{"compound": "wurtzite GaN", "space_group": "P63mc", "system": "Fe on Ga's site next to interstitial F, net spin 4 μB at charge 0 and 5 μB at charge -1", "method": "DFT (r2SCAN)", "remark": "the same atoms are lower as another defect", "mass-weighted lattice relaxation ΔQ between the 0 and -1 charge states [amu^½ Å]": 1.24, "largest atom displacement on changing charge state, 0/-1 [angstrom]": 0.14}
{"compound": "β-Si3N4", "space_group": "P63/m", "system": "C on Si's site next to Ti on Si's site, net spin 0 μB at charge -2 and 1 μB at charge -3, in a metastable form at charge -3", "method": "HISS", "remark": "the spin is unsure", "mass-weighted lattice relaxation ΔQ between the -2 and -3 charge states [amu^½ Å]": 1.31, "largest atom displacement on changing charge state, -2/-3 [angstrom]": 0.17}
{"compound": "wurtzite BeO", "space_group": "#186", "system": "oxygen-site vacancy, μ_tot(q = -1) = 1 μB, μ_tot(q = -2) = 0 μB", "method": "HISS", "remark": "one charge is never the lowest (negative U)", "mass-weighted lattice relaxation ΔQ between the -1 and -2 charge states [amu^½ Å]": 3.47, "largest atom displacement on changing charge state, -1/-2 [angstrom]": 0.58}
{"compound": "wurtzite AlN", "space_group": "P63mc", "system": "W on Al's site, net spin 2 μB at charge +1 and 3 μB at charge 0", "method": "HISS", "remark": "the spin is unsure", "mass-weighted lattice relaxation ΔQ between the +1 and 0 charge states [amu^½ Å]": 4.07, "largest atom displacement on changing charge state, +1/0 [angstrom]": 0.28}
{"compound": "alpha-Al₂O₃", "space_group": "#167", "system": "lithium on the aluminum site, μ_tot(q = 0) = 0 μB, μ_tot(q = -1) = 1 μB", "method": "HISS", "mass-weighted lattice relaxation ΔQ between the 0 and -1 charge states [amu^½ Å]": 4.93, "largest atom displacement on changing charge state, 0/-1 [angstrom]": 0.84}
{"compound": "O_i near the a-La₂O₃/a-SiO₂ interface", "system": "amorphous La₂O₃ side of interface 1, depth 4.4 Å, bound to 2 La and 1 Si in the +2 charge state, 2 La and 1 Si in the -2 state", "method": "hybrid DFT (HSE06)", "remark": "one site in one model; a metastable level; includes a wider rearrangement of the stack; the defect moves or rebonds away from this site; not converged with the cell's size; its depth differs with its charge; this method missed its lab check; includes rebonding", "1D configuration coordinate offset ΔQ, charge states +2/+1 [amu^½ Å]": 11.2}
{"compound": "HfZrO4", "space_group": "Pc", "system": "S on O's site, on the O site with 2 Hf + 1 Zr neighbours at a mean 2.11 Å, net spin 0 μB at charge +2 and 1 μB at charge +1, in a metastable form at charge +1", "method": "HISS", "remark": "one charge is never the lowest (negative U)", "mass-weighted lattice relaxation ΔQ between the +2 and +1 charge states [amu^½ Å]": 6.05, "largest atom displacement on changing charge state, +2/+1 [angstrom]": 0.74}
{"compound": "4H-SiC", "space_group": "#186", "system": "magnesium–magnesium defect pair (Mg_Si–Mg_Si), hexagonal and quasi-cubic Si sites, net spin 3 μB at charge -1 and 2 μB at charge -2, metastable configuration at charge -2", "method": "DFT (r2SCAN)", "remark": "the spin is unsure; the pair isn't bound at some charges", "mass-weighted lattice relaxation ΔQ between the -1 and -2 charge states [amu^½ Å]": 0.71, "largest atom displacement on changing charge state, -1/-2 [angstrom]": 0.07}
{"compound": "C on Hf's site near the interface of monoclinic HfO2(001) on amorphous SiO2", "system": "0.4 Å into the monoclinic HfO2 from interface 2, at a site bonded to 7 O", "method": "hybrid DFT (HSE06)", "remark": "one site in one model; includes a wider rearrangement of the stack; involves a charge at which the stack's own anions bond to each other; this method missed its lab check; includes rebonding", "1D configuration coordinate offset ΔQ, charge states +2/0 [amu^½ Å]": 8.5}
{"compound": "rhombohedral LaAlO₃", "space_group": "#167", "system": "copper on the aluminum site, μ_tot(q = +2) = 0 μB, μ_tot(q = +1) = 1 μB", "method": "hybrid DFT (HSE06)", "remark": "the spin is unsure", "mass-weighted lattice relaxation ΔQ between the +2 and +1 charge states [amu^½ Å]": 1.84, "largest atom displacement on changing charge state, +2/+1 [angstrom]": 0.12}
{"compound": "Si₂N₂O", "space_group": "#36", "system": "germanium on the silicon site, μ_tot(q = -1) = 1 μB, μ_tot(q = -2) = 0 μB", "method": "DD-r2SCAN", "remark": "one charge is never the lowest (negative U); it has rearranged away from the named sites; the same atoms are lower as another defect", "mass-weighted lattice relaxation ΔQ between the -1 and -2 charge states [amu^½ Å]": 10.28, "largest atom displacement on changing charge state, -1/-2 [angstrom]": 1.12}
{"compound": "Ga vacancy (V_Ga) near the heterojunction of pseudomorphic In₀.₅Ga₀.₅As with InP(001)", "system": "5.2 Å deep in In₀.₅Ga₀.₅As, measured from interface 1, 4-fold coordinated by As", "method": "hybrid DFT (HSE06)", "remark": "one site in one model; one charge is only metastable; the defect moves or rebonds away from this site; not converged with the cell's size; this method missed its lab check; includes rebonding", "1D configuration coordinate offset ΔQ, charge states +3/+1 [amu^½ Å]": 33.3}
{"compound": "ZB GaAs", "system": "iron in an interstitial position, total magnetization (μB): 4 for q = +2, 3 for q = +1, metastable minimum for q = +2", "method": "HISS", "mass-weighted lattice relaxation ΔQ between the +2 and +1 charge states [amu^½ Å]": 1.78, "largest atom displacement on changing charge state, +2/+1 [angstrom]": 0.10}
{"compound": "bixbyite In2O3", "space_group": "Ia-3", "system": "N on O's site, net spin 1 μB at charge +2 and 0 μB at charge +1", "method": "hybrid DFT (HSE06)", "remark": "one charge is never the lowest (negative U)", "mass-weighted lattice relaxation ΔQ between the +2 and +1 charge states [amu^½ Å]": 3.03, "largest atom displacement on changing charge state, +2/+1 [angstrom]": 0.23}
{"compound": "an O vacancy near the interface of amorphous ZrO2 on amorphous SiO2", "system": "1.3 Å into the amorphous ZrO2 from interface 2, at a site bonded to 3 Zr", "method": "hybrid DFT (HSE06)", "remark": "one site in one model; the glass itself may hold the carrier; the defect moves or rebonds away from this site; a nearby site is lower; a lower state of another sort isn't counted; a lower structure may be missing; this method missed its lab check; includes rebonding", "1D configuration coordinate offset ΔQ, charge states +2/0 [amu^½ Å]": 18.2}
{"compound": "interstitial H near the interface of SiO2 on Si0.75Ge0.25(110) strained to Si", "system": "4.3 Å into the amorphous SiO2 from interface 1, bonded to 1 Si at charge +1, bonded to 1 Si at charge -1", "method": "hybrid DFT (HSE06)", "remark": "one site in one model; its rebonding leaves an atom further out short of a bond; this method missed its lab check", "1D configuration coordinate offset ΔQ, charge states +1/-1 [amu^½ Å]": 5.8}
{"compound": "an In vacancy near the interface of Al2O3 on As-terminated In0.5Ga0.5As(001)", "system": "5.4 Å into the In0.5Ga0.5As from interface 2, the lower As-terminated (001) face of In0.5Ga0.5As against Al2O3, at a site bonded to 4 As", "method": "hybrid DFT (HSE06)", "remark": "one site in one model; a metastable level; the defect moves or rebonds away from this site; this method missed its lab check; includes rebonding", "1D configuration coordinate offset ΔQ, charge states +1/0 [amu^½ Å]": 33.6}
{"compound": "monoclinic HfO2", "space_group": "P21/c", "system": "Mg on Hf's site next to Ti on Hf's site, net spin 0 μB at charge 0 and 1 μB at charge -1, in a metastable form at charge 0", "method": "DD-r2SCAN", "remark": "may be a broken-symmetry spin state; one charge is never the lowest (negative U)", "mass-weighted lattice relaxation ΔQ between the 0 and -1 charge states [amu^½ Å]": 3.70, "largest atom displacement on changing charge state, 0/-1 [angstrom]": 0.17}
{"compound": "W on Ga's site near the interface of amorphous Al2O3 on amorphous InGa3Zn2O8", "system": "0.6 Å into the amorphous InGa3Zn2O8 from interface 1, at a site bonded to 4 O", "method": "hybrid DFT (HSE06)", "remark": "one site in one model; one charge is only metastable; the glass itself may hold the carrier; includes a wider rearrangement of the stack; a lower state of another sort isn't counted; not converged with the cell's size; includes rebonding", "1D configuration coordinate offset ΔQ, charge states +3/+1 [amu^½ Å]": 22.8}
{"compound": "near-interface H interstitial in the nitrided SiO₂/4H-SiC(11-20) stack", "system": "on the a-SiO₂ side, 2.1 Å from interface 1, bonds: 1 N at charge +1, 1 Si at charge -1", "method": "hybrid DFT (HSE06)", "remark": "one site in one model; one charge is only metastable; its rebonding leaves an atom further out short of a bond; its depth differs with its charge; this method missed its lab check; includes rebonding", "1D configuration coordinate offset ΔQ, charge states +1/0 [amu^½ Å]": 8.7}
{"compound": "diamond cubic Si", "system": "chlorine–carbon defect pair (Clᵢ–C_Si), total magnetization (μB): 1 for q = 0, 0 for q = -1, metastable minimum for q = 0", "method": "DFT (r2SCAN)", "remark": "it has rearranged away from the named sites", "mass-weighted lattice relaxation ΔQ between the 0 and -1 charge states [amu^½ Å]": 2.88, "largest atom displacement on changing charge state, 0/-1 [angstrom]": 0.43}
{"compound": "near-interface oxygen vacancy in a-La₂O₃/a-HfO₂", "system": "z = 5.7 Å into a-La₂O₃ (z = 0 at interface 1), bonding neighbors: 4 La", "method": "hybrid DFT (HSE06)", "remark": "one site in one model; the glass itself may hold the carrier; the defect moves or rebonds away from this site; not converged with the cell's size; a lower structure may be missing; this method missed its lab check; includes rebonding", "1D configuration coordinate offset ΔQ, charge states +2/-1 [amu^½ Å]": 24.7}
{"compound": "beta-Ga2O3", "space_group": "C2/m", "system": "S on O's site next to interstitial H, on the O site with 3 Ga neighbours at a mean 1.91 Å, net spin 0 μB at charge +3 and 1 μB at charge +2", "method": "DFT (r2SCAN)", "remark": "one charge is never the lowest (negative U); the pair isn't bound at some charges", "mass-weighted lattice relaxation ΔQ between the +3 and +2 charge states [amu^½ Å]": 5.64, "largest atom displacement on changing charge state, +3/+2 [angstrom]": 0.83}
{"compound": "indium gallium zinc oxide InGaZnO₄", "space_group": "#10", "system": "vacancy–silicon defect pair (V_Ga–Si_Ga), cation-ordered structure, total magnetic moment 1 μB for q = +1 and 0 μB for q = 0", "method": "hybrid DFT (HSE06)", "remark": "one charge is never the lowest (negative U)", "mass-weighted lattice relaxation ΔQ between the +1 and 0 charge states [amu^½ Å]": 4.07, "largest atom displacement on changing charge state, +1/0 [angstrom]": 0.33}
{"compound": "O vacancy near the interface of a Hf₀.₅Zr₀.₅O₂ and SiO₂ bilayer on Si(001), Hf₀.₅Zr₀.₅O₂ outermost", "system": "0.6 Å into the amorphous SiO2 from interface 2, the first interface of SiO2 with Hf0.5Zr0.5O2, at a site bonded to 2 Si", "method": "hybrid DFT (HSE06)", "remark": "one site in one model; a metastable level; the carrier is trapped on other atoms nearby; not converged with the cell's size; this method missed its lab check; includes rebonding", "1D configuration coordinate offset ΔQ, charge states +2/+1 [amu^½ Å]": 6.4}
{"compound": "near-interface Zn_Al in an a-Al₂O₃/a-InGaZnO₄ stack", "system": "z = 2.0 Å into a-Al₂O₃ (z = 0 at interface 2), bonding neighbors: 4 O", "method": "hybrid DFT (HSE06)", "remark": "one site in one model; a metastable level; involves a charge at which the stack's own anions bond to each other; not converged with the cell's size; this method missed its lab check; includes rebonding", "1D configuration coordinate offset ΔQ, charge states +1/0 [amu^½ Å]": 8.4}
{"compound": "antiferrodistortive SrTiO₃", "system": "copper on the titanium site, μ_tot(q = +1) = 0 μB, μ_tot(q = 0) = 1 μB", "method": "DFT (r2SCAN)", "remark": "depends on the cell's size; may include a distortion of the host itself", "mass-weighted lattice relaxation ΔQ between the +1 and 0 charge states [amu^½ Å]": 2.26, "largest atom displacement on changing charge state, +1/0 [angstrom]": 0.12}
{"compound": "periclase (MgO)", "system": "carbon on the oxygen site, μ_tot(q = +5) = 1 μB, μ_tot(q = +4) = 0 μB", "method": "DFT (r2SCAN)", "remark": "it has rearranged away from the named sites; one charge is never the lowest (negative U); an unsure charge correction; one charge would lose its carrier to a band", "mass-weighted lattice relaxation ΔQ between the +5 and +4 charge states [amu^½ Å]": 1.33, "largest atom displacement on changing charge state, +5/+4 [angstrom]": 0.15}
{"compound": "rutile TiO₂", "space_group": "#136", "system": "mercury on the titanium site, μ_tot(q = -1) = 1 μB, μ_tot(q = -2) = 0 μB", "method": "DD-r2SCAN", "remark": "one charge is never the lowest (negative U); depends on the cell's size", "mass-weighted lattice relaxation ΔQ between the -1 and -2 charge states [amu^½ Å]": 2.43, "largest atom displacement on changing charge state, -1/-2 [angstrom]": 0.16}
{"compound": "A-type La₂O₃", "system": "carbon on the oxygen site, total magnetization (μB): 1 for q = +1, 2 for q = 0, metastable minimum for q = 0", "method": "DFT (r2SCAN)", "remark": "one charge is never the lowest (negative U)", "mass-weighted lattice relaxation ΔQ between the +1 and 0 charge states [amu^½ Å]": 4.34, "largest atom displacement on changing charge state, +1/0 [angstrom]": 0.34}
{"compound": "C", "space_group": "Fd-3m", "system": "Nb on C's site, net spin 1 μB at charge 0 and 2 μB at charge -1", "method": "hybrid DFT (HSE06)", "mass-weighted lattice relaxation ΔQ between the 0 and -1 charge states [amu^½ Å]": 0.29, "largest atom displacement on changing charge state, 0/-1 [angstrom]": 0.02}
{"compound": "wurtzite ZnO", "space_group": "#186", "system": "arsenic on the zinc site, μ_tot(q = +3) = 0 μB, μ_tot(q = +2) = 1 μB", "method": "HISS", "remark": "one charge is never the lowest (negative U)", "mass-weighted lattice relaxation ΔQ between the +3 and +2 charge states [amu^½ Å]": 2.77, "largest atom displacement on changing charge state, +3/+2 [angstrom]": 0.21}